Computed values

- In$_{3}$As$_{2}$Sb (P3m1), neutral In-on-Sb antisite (InSb), 24-atom supercell, elemental reference states: DFT-LDA (remark: doubtful: it includes the strain energy of another functional's geometry) formation enthalpy 0.92 eV
- SiGe$_{2}$ (P3m1), neutral Ge monovacancy (VGe) (site 6 of 8), 36-atom supercell, Ge-rich conditions: GGA-PBEsol (remark: doubtful) formation enthalpy 2.09 eV
- hexagonal graphite (C), neutral F interstitial ($\mathrm{F_{i}}$), 36-atom supercell, elemental reference states: optB88-vdW (remark: doubtful: it includes the strain energy of another functional's geometry) formation enthalpy 0.32 eV
- rhombohedral Al$_{4}$C$_{3}$, neutral C monovacancy (VC) (5-fold site), 28-atom supercell, C-rich conditions: r²SCAN (remark: doubtful: it includes the strain energy of another functional's geometry) formation enthalpy 3.61 eV
- PbSiGe$_{2}$ (R3m), neutral Pb-on-Si antisite (PbSi), 28-atom supercell, elemental reference states: GGA-PBEsol formation enthalpy 0.19 eV
- Mg3HgS3Se (Pm), neutral Hg vacancy, 32-atom cell, from the pure elements: revTPSS (remark: doubtful: it includes the strain energy of another functional's geometry) formation enthalpy 1.85 eV
- Sc$_{3}$In$_{4}$GaBAl$_{3}$N$_{12}$ (P3), neutral N monovacancy (VN) (site 1 of 8), 24-atom supercell, elemental reference states: SevenNet-l3i5 (machine-learned potential) formation enthalpy 3.22 eV
- Mo4S5Se3 (P3m1), neutral Se vacancy (site 2 of 3), 36-atom cell, from the pure elements: DFT-LDA (remark: doubtful: it includes the strain energy of another functional's geometry) formation enthalpy 2.81 eV
- ordered Si$_{0.5}$Ge$_{0.5}$ (P2$_{1}$/m), neutral Ge interstitial ($\mathrm{Ge_{i}}$), +2% biaxial strain in the (001) plane (cubic {110}), 64-atom supercell, Ge-rich conditions: PET-OMat-S (machine-learned potential) formation enthalpy 3.31 eV
- Ge$_{2}$As$_{2}$Te$_{5}$ (P$\bar{3}$m1), neutral F interstitial ($\mathrm{F_{i}}$), 36-atom supercell, elemental reference states: PET-MAD-S 1.6 (machine-learned potential) (remark: doubtful: it includes the strain energy of another functional's geometry) formation enthalpy -1.79 eV
- HgCd$_{3}$S$_{3}$Se (P3m1), neutral Hg monovacancy (VHg), 32-atom supercell, elemental reference states: GGA-PBEsol (remark: doubtful) formation enthalpy 2.52 eV
- yttrium tantalum niobium oxide Y$_{2}$TaNbO$_{8}$ (C2), neutral Nb interstitial ($\mathrm{Nb_{i}}$), 24-atom supercell, elemental reference states: RPBE (remark: doubtful: it includes the strain energy of another functional's geometry) formation enthalpy 4.37 eV